Gd- and F-doped o-ZrO2 (Pca2₁), Gd on 12.5% of cation sites and F on 6.25% of anion sites (zero stress, one Zr28Gd4O60F4 special quasirandom structure (SQS)) was studied in DFT (PBEsol) (remark: not checked against measurements), where its isotropic aggregate bulk modulus, (KV + KR)/2 equals 198 GPa and its Hill average of the shear modulus, μH equals 93 GPa.

polar orthorhombic (Pca21) HfO2 with Pb on 3.12% of the cation sites and compensating vacancies on 1.56% of the O sites (stress-free, one quasi-random Hf31PbO63 cell) was studied in HSE06 hybrid DFT (remark: not checked against measurements), where its isotropic aggregate bulk modulus, (KV + KR)/2 equals 205 GPa and its Hill average of the shear modulus, μH equals 111 GPa.

Within r2SCAN+rVV10, polar orthorhombic (Pca21) ZrO2 with Sc on 3.12% of the cation sites and Ta on 3.12% of the cation sites (stress-free, one quasi-random Zr30ScTaO64 cell) (remark: not checked against measurements) is found to have an isotropic aggregate bulk modulus, (KV + KR)/2 of 210 GPa and a Hill average of the shear modulus, μH of 109 GPa.

HfO2 (polar orthorhombic, No. 29) doped with Lu and Ta on 6.25% and 6.25% of the cation sites respectively (zero stress, one Hf28Lu2Ta2O64 special quasirandom structure (SQS)) was studied in DFT (PBEsol) (remark: not checked against measurements), where its isotropic aggregate bulk modulus, (KV + KR)/2 equals 217 GPa and its Hill average of the shear modulus, μH equals 111 GPa.

polar orthorhombic Hf0.5Zr0.5O2 (Pca2₁) with N on 3.12% of anion sites, charge-compensated by vacancies on 1.56% of O sites (zero stress, one Hf16Zr16O61N2 special quasirandom structure (SQS)) was studied in DFT (PBEsol) (remark: not checked against measurements), where its isotropic aggregate bulk modulus, (KV + KR)/2 equals 217 GPa and its Hill average of the shear modulus, μH equals 104 GPa.

Co-doped polar orthorhombic Hf0.5Zr0.5O2 (Pca2₁) with Co on 9.38% of cation sites and charge-compensating vacancies on 4.69% of O sites (zero stress, one Zr15Hf14Co3O61 special quasirandom structure (SQS)) was studied in r2SCAN meta-GGA (remark: not checked against measurements), where its isotropic aggregate bulk modulus, (KV + KR)/2 equals 194 GPa and its Hill average of the shear modulus, μH equals 84 GPa.

Within r2SCAN+rVV10, tetragonal (P42/nmc) HfO2 with Cd on 6.25% of the cation sites and compensating vacancies on 3.12% of the O sites (stress-free, one quasi-random Hf30Cd2O62 cell) (remark: not checked against measurements; the tetragonal cell is distorted, and is tetragonal only on average) is found to have an isotropic aggregate bulk modulus, (KV + KR)/2 of 224 GPa and a Hill average of the shear modulus, μH of 88 GPa.

Within r2SCAN+rVV10, ZrO2 in the tetragonal P42/nmc structure with Nb replacing 3.12% of the cations and N replacing 1.56% of the anions (zero stress, one Zr31NbO63N special quasirandom structure (SQS)) (remark: not checked against measurements) is found to have an isotropic aggregate bulk modulus, (KV + KR)/2 of 193 GPa and a Hill average of the shear modulus, μH of 74 GPa.

Within DFT (PBEsol), Sr-doped polar orthorhombic ZrO2 (Pca2₁) with Sr on 3.12% of cation sites and charge-compensating vacancies on 1.56% of O sites (zero stress, one Zr31SrO63 special quasirandom structure (SQS)) (remark: not checked against measurements) is found to have an isotropic aggregate bulk modulus, (KV + KR)/2 of 198 GPa and a Hill average of the shear modulus, μH of 96 GPa.

Lu-doped polar orthorhombic ZrO2 (Pca2₁) with Lu on 18.8% of cation sites and charge-compensating vacancies on 4.69% of O sites (zero stress, one Zr26Lu6O61 special quasirandom structure (SQS)) was studied in HSE06 hybrid DFT (remark: not checked against measurements; the polar phase is strongly distorted), where its isotropic aggregate bulk modulus, (KV + KR)/2 equals 188 GPa and its Hill average of the shear modulus, μH equals 83 GPa.

ZrO2 (polar orthorhombic, No. 29) doped with Ga and Ta on 6.25% and 6.25% of the cation sites respectively (zero stress, one Zr28Ga2Ta2O64 special quasirandom structure (SQS)) was studied in DFT-LDA (remark: not checked against measurements), where its isotropic aggregate bulk modulus, (KV + KR)/2 equals 211 GPa and its Hill average of the shear modulus, μH equals 102 GPa.

polar orthorhombic (Pca21) HfO2 with Gd on 6.25% of the cation sites and Ta on 6.25% of the cation sites (stress-free, one quasi-random Hf28Gd2Ta2O64 cell) was studied in DFT-LDA (remark: not checked against measurements), where its isotropic aggregate bulk modulus, (KV + KR)/2 equals 232 GPa and its Hill average of the shear modulus, μH equals 115 GPa.

Within r2SCAN+rVV10, monoclinic (P21/c) ZrO2 with Sc on 3.12% of the cation sites and V on 3.12% of the cation sites (stress-free, one quasi-random Zr30ScVO64 cell) (remark: not checked against measurements) is found to have an isotropic aggregate bulk modulus, (KV + KR)/2 of 167 GPa and a Hill average of the shear modulus, μH of 83 GPa.

Within DFT-LDA, Ce-alloyed polar Pca2₁ HfO2 with Ce on 6.25% of cation sites (zero stress, one Hf30Ce2O64 special quasirandom structure (SQS)) (remark: not checked against measurements) is found to have an isotropic aggregate bulk modulus, (KV + KR)/2 of 235 GPa and a Hill average of the shear modulus, μH of 114 GPa.

Within r2SCAN+rVV10, Sn-substituted ZrO2 with the tetragonal P42/nmc structure and an Sn cation fraction of 18.8% (zero stress, one Zr26Sn6O64 special quasirandom structure (SQS)) (remark: not checked against measurements) is found to have an isotropic aggregate bulk modulus, (KV + KR)/2 of 167 GPa and a Hill average of the shear modulus, μH of 51 GPa.

Within r2SCAN meta-GGA, Pca2_1 ZrO2:(Al,Si) with 6.25% Al and 3.12% Si on the cation sublattice and 1.56% charge-compensating V_O on the O sublattice (zero stress, one Zr29Al2SiO63 special quasirandom structure (SQS)) (remark: not checked against measurements; the polar phase is strongly distorted) is found to have an isotropic aggregate bulk modulus, (KV + KR)/2 of 188 GPa and a Hill average of the shear modulus, μH of 73 GPa.

Te-alloyed polar Pca2₁ Hf0.5Zr0.5O2 with Te on 6.25% of cation sites (zero stress, one Hf15Zr15Te2O64 special quasirandom structure (SQS)) was studied in r2SCAN meta-GGA (remark: not checked against measurements), where its isotropic aggregate bulk modulus, (KV + KR)/2 equals 203 GPa and its Hill average of the shear modulus, μH equals 107 GPa.

Pca2_1 ZrO2 with 12.5 cat.% Y filling consecutive cation layers one by one along the a axis and compensating V_O on 3.12% of O sites (fully relaxed Zr28Y4O62 supercell) was studied in r2SCAN+rVV10 (remark: not checked against measurements; the polar phase is strongly distorted), where its isotropic aggregate bulk modulus, (KV + KR)/2 equals 201 GPa and its Hill average of the shear modulus, μH equals 88 GPa.

zirconium-substituted tetragonal HfO2 (P42/nmc) with a cation doping level of 25% and sequential dopant filling of adjacent cation layers parallel to (100) of the ferroelectric phase (fully relaxed Hf24Zr8O64 supercell) was studied in r2SCAN+rVV10 (remark: not checked against measurements), where its isotropic aggregate bulk modulus, (KV + KR)/2 equals 206 GPa and its Hill average of the shear modulus, μH equals 74 GPa.

Within HSE06 hybrid DFT, polar orthorhombic (Pca21) HfO2 with Lu on 3.12% of the cation sites and Nb on 3.12% of the cation sites (stress-free, one quasi-random Hf30LuNbO64 cell) (remark: not checked against measurements) is found to have an isotropic aggregate bulk modulus, (KV + KR)/2 of 215 GPa and a Hill average of the shear modulus, μH of 116 GPa.

monoclinic (P21/c) ZrO2 with Gd on 12.5% of the cation sites and Nb on 12.5% of the cation sites (stress-free, one quasi-random Zr24Gd4Nb4O64 cell) was studied in r2SCAN+rVV10 (remark: not checked against measurements), where its isotropic aggregate bulk modulus, (KV + KR)/2 equals 143 GPa and its Hill average of the shear modulus, μH equals 85 GPa.

Ti-alloyed polar Pca2₁ ZrO2 with Ti on 3.12% of cation sites (zero stress, one Zr31TiO64 special quasirandom structure (SQS)) was studied in DFT (PBEsol) (remark: not checked against measurements), where its isotropic aggregate bulk modulus, (KV + KR)/2 equals 197 GPa and its Hill average of the shear modulus, μH equals 101 GPa.

Within r2SCAN+rVV10, Hf0.5Zr0.5O2 in the tetragonal P42/nmc structure with Cr replacing 12.5% of the cations, charge-balanced by vacancies on 3.12% of the O sites (zero stress, one Hf14Zr14Cr4O62 special quasirandom structure (SQS)) (remark: not checked against measurements; the tetragonal cell is distorted, and is tetragonal only on average) is found to have an isotropic aggregate bulk modulus, (KV + KR)/2 of 205 GPa and a Hill average of the shear modulus, μH of 77 GPa.

Within HSE06 hybrid DFT, Pb-doped polar orthorhombic ZrO2 (Pca2₁) with Pb on 3.12% of cation sites and charge-compensating vacancies on 1.56% of O sites (zero stress, one Zr31PbO63 special quasirandom structure (SQS)) (remark: not checked against measurements) is found to have an isotropic aggregate bulk modulus, (KV + KR)/2 of 194 GPa and a Hill average of the shear modulus, μH of 102 GPa.